First-principles data

1. K6YbBr8 in Fm-3m, no. 225: r2SCAN+rVV10 ⟨q_Bader⟩(K) 0.84 e, ⟨q_Bader⟩(Yb) 1.54 e, ⟨q_Bader⟩(Br) -0.82 e
2. LaCe2Cu2Al7 in R-3m: r²SCAN ⟨q_Bader⟩(La) 1.37 e, ⟨q_Bader⟩(Ce) 1.05 e, ⟨q_Bader⟩(Cu) -1.57 e, ⟨q_Bader⟩(Al) -0.05 e
3. Sr2GaRuO6 in Fm-3m, no. 225: r²SCAN ⟨q_Bader⟩(Sr) 1.64 e, ⟨q_Bader⟩(Ga) 2.06 e, ⟨q_Bader⟩(Ru) 2.12 e, ⟨q_Bader⟩(O) -1.24 e
4. KTlBa2F8 in P2/m, no. 10: r²SCAN ⟨q_Bader⟩(K) 0.90 e, ⟨q_Bader⟩(Tl) 1.95 e, ⟨q_Bader⟩(Ba) 1.72 e, ⟨q_Bader⟩(F) -0.79 e